DFT results

With DFT-PBE, we obtain for GaInN4Sc2 in I-4m2 (shear strain of +3% between the [100] and [001] directions) an E(ε) − E(0) of 3.610 meV/atom and a shear component of the stress tensor of 4.036 GPa.
With DFT-PBE, we obtain for AgZn in R-3m a DOS near EF (about ±0.2 eV) of 0.291 states/eV per atom and a total energy with respect to the CsCl structure type of 12.89 meV/atom.
Calculations on HgMgO3Zn in P3m1 with revPBE yield a V/N of 14.2 Å3/atom.
With DFT (LDA), we obtain for wurtzite magnesium telluride in P63mc (+3% axial strain in the [1-100] direction) a directionally averaged hole effective mass (harmonic mean) of 0.422 m₀ and a uniaxial stress (tension positive) of 1.117 GPa.